Calculated properties

A Mn dopant on an Al site (next to 1 C and 3 N) in Al6C3N2 [R-3m] (1 out of 24) was studied in r2SCAN+rVV10, where its net magnetic moment of the simulation cell (spin only) equals 4 μ_B and its largest single-site spin moment (m_max) equals 3.734 μ_B.
A Sb dopant on a Se site (site 1 of 3) in MgCu2SiSe4 [Pmn2_1] (1 out of 16) was studied in vdW-DF-cx (remark: doubtful: the moment doesn't fit the electron count, so bands are partly filled on this k-mesh), where its net magnetic moment of the simulation cell (spin only) equals 0.749 μ_B and its largest single-site spin moment (m_max) equals 0.231 μ_B.
Li substituting for Hg in Rb2HgO2 [I4/mmm] (1 in 9) was studied in r2SCAN+rVV10, where its net magnetic moment of the simulation cell (spin only) equals 1 μ_B and its largest single-site spin moment (m_max) equals 0.390 μ_B.
A neutral Se vacancy (site 4 of 4) in NaCr5Se8 [C2/m] (cell size N_atoms = 28) was studied in r2SCAN meta-GGA, where its net magnetic moment of the simulation cell (spin only) equals 32 μ_B and its largest single-site spin moment (m_max) equals 3.530 μ_B.
Within mBEEF, a Sb dopant on a Se site in NaSe [P6_3/mmc] (1 out of 16) is found to have a net magnetic moment of the simulation cell (spin only) of 1 μ_B and a largest single-site spin moment (m_max) of 0.271 μ_B.
A neutral F vacancy in Sr2FeO3F [I4mm] (28-atom cell) was studied in r2SCAN meta-GGA, where its net magnetic moment of the simulation cell (spin only) equals 1 μ_B and its largest single-site spin moment (m_max) equals 3.791 μ_B.
A N dopant on an O site (3-fold site) in M'-type YTaO4 (with 6.25% nitrogen) was studied in r2SCAN meta-GGA, where its net magnetic moment of the simulation cell (spin only) equals 1 μ_B and its largest single-site spin moment (m_max) equals 0.540 μ_B.
A neutral P vacancy (site 2 of 3) in Ga6P3As2Sb [Pm] (cell size N_atoms = 24) was studied in DFT (PBEsol) (remark: doubtful), where its net magnetic moment of the simulation cell (spin only) equals 0.161 μ_B and its largest single-site spin moment (m_max) equals 0.014 μ_B.